Formula  Space group  Functional  Remark  Result
MgO6SiY2  I4/m, tetragonal  HSE06  doubtful  hole mass (harmonic mean over directions) 2.157 m_e
K4AuCl3  Pm-3m  r2SCAN+SOC  -  hole mass (harmonic mean over directions) 3.537 m_e
Hf4TiS6Se4  P3m1  BEEF-vdW  doubtful: the gap is so narrow that the bands may be inverted  hole mass (harmonic mean over directions) 0.174 m_e
Cl4O4Sc3V  Fmm2, orthorhombic  r2SCAN+D3(BJ)  doubtful  hole mass (harmonic mean over directions) 8.760 m_e
BiIMgS2  C2/m, monoclinic  r2SCAN  -  hole mass (harmonic mean over directions) 0.807 m_e; highest zone-centre vibration of the computed cell 312.9 cm⁻¹
C2O2RbS4Sc  P-1, triclinic  mBEEF  doubtful  hole mass (harmonic mean over directions) 1.206 m_e
AuI2Tl  C2/m, monoclinic  SCAN+rVV10  -  hole mass (harmonic mean over directions) 0.481 m_e
Se4SnY2  C2/m, monoclinic  r2SCAN  -  hole mass (harmonic mean over directions) 0.553 m_e